Computed values

* Pt3SnS6Se2 (No. 156): MACE-MPA-0+D3(BJ) (machine-learned potential) lowest optical phonon frequency at Γ (imaginary shown as negative) 20.04 cm-1
* CdAu2SiS4 (No. 31): PET-MAD-S 1.6 (machine-learned potential) formation enthalpy -0.46 eV atom⁻¹
* intermetallic BaAgZn2Ga (No. 44), at 4 GPa: r²SCAN+SOC electronic DOS in a window of about ±0.2 eV centered on the Fermi energy 0.408 states/eV per atom
* intermetallic Sc2Cd (No. 63), keeping the Sc2Zn lattice: SOGGA electronic DOS in a window of about ±0.2 eV centered on the Fermi energy 1.097 states/eV per atom
* β-tungsten: GFN1-xTB (tight binding) (remark: without LO-TO splitting) highest-frequency Γ mode without LO–TO splitting 375 cm-1
* LiRhSe2 (lithium rhodium selenide) (No. 166): DFT (PBEsol) hole effective mass mh* harmonically averaged over directions 1.795 m0, isotropic shear modulus μ (Hill approximation) 25.83 GPa, modulus of elasticity (Hill average) 67.57 GPa, elastic stiffness c11 132.9 GPa, elastic stiffness c12 53.91 GPa
* Al2GaP2As (No. 119), ε_biax = +3% in the (001) plane: GFN1-xTB (tight binding) total energy per atom referenced to zero strain 10.77 meV per atom, half-trace of the in-plane stress tensor (compression negative) 2.496 GPa
* intermetallic In3Ga (No. 221): BEEF-vdW calculated energy gap 0.00 eV
* RbAuC2 (rubidium gold carbide) (No. 123), -4.5% uniaxial deformation along [001], cell otherwise fixed: DFT (PBEsol) total energy per atom referenced to zero strain 77.50 meV per atom, longitudinal stress in uniaxial tension (+) or compression (−) -23.29 GPa
* Na2Pt3Se4 (sodium platinum selenide) (No. 69): DFT (PBEsol) (remark: without LO-TO splitting) highest-frequency Γ mode without LO–TO splitting 239 cm-1
* AsSO3F (P21/m): DFT (PBEsol) (remark: without LO-TO splitting) highest-frequency Γ mode without LO–TO splitting 999 cm-1
* BaRaPdO3 (barium radium palladium oxide) (No. 15): HISS calculated energy gap 2.55 eV
* Pt6ZnSb (platinum zinc antimonide) (No. 225): r2SCAN meta-GGA a 7.940 Å, crystal density 18.01 g/cc, average nearest-neighbor distance 2.807 Å
* NbIrSn (F-43m), +1.6% biaxial strain in the (001) plane: HSE06 hybrid DFT calculated energy gap 1.22 eV
* Ca2In2S5 (P-3m1), +1.6% biaxial strain in the (0001) plane, other dimensions held: HSE06+D3 lowest optical phonon frequency at Γ (imaginary shown as negative) 26.37 cm-1
* Fe2CoGe (iron cobalt germanide) (No. 123), ε_biax = +1% in the (100) plane: HSE06 hybrid DFT volume 13.0 Å3/atom
* intermetallic Ni2CuAl (No. 225): DFT-LDA electronic DOS in a window of about ±0.2 eV centered on the Fermi energy 0.568 states/eV per atom, Fermi velocity averaged over the Fermi surface 4.849 10⁵ m/s
* Mg2CdZn3Te6 (magnesium cadmium zinc telluride) (No. 156), ε_biax = +0.8% in the (0001) plane: DFT-LDA total energy per atom referenced to zero strain 1.009 meV per atom, half-trace of the in-plane stress tensor (compression negative) 0.660 GPa
* Si4C3Ge (No. 25), ε_biax = +2% in the (001) plane: DFT (PBEsol) (remark: without LO-TO splitting) highest-frequency Γ mode without LO–TO splitting 777 cm-1
* In2B5P3As4 (No. 160): PET-OMAD-S (machine-learned potential) formation enthalpy 0.09 eV atom⁻¹
* CrCo3 (Pm-3m): PET-OMat-S (machine-learned potential) formation enthalpy 0.04 eV atom⁻¹
* ScSi2NbO8 (I-4m2): DFT (PBEsol) volume 10.4 Å3/atom
* Li2CdI4 (P-42m), +1.2% biaxial strain in the (001) plane: B1WC calculated minimum direct band gap 3.577 eV
* Gd6TeO12 (No. 148): SevenNet-l3i5 (machine-learned potential) isotropic shear modulus μ (Hill approximation) 61.47 GPa, modulus of elasticity (Hill average) 160.3 GPa, elastic stiffness c11 215.5 GPa, elastic stiffness c12 105.0 GPa, elastic stiffness c13 89.56 GPa, elastic stiffness c33 224.6 GPa